Computed values

Compound  Space group  Method  net magnetization [μB per atom]
Lu4Hf3O12  P-1  PBE0  0.00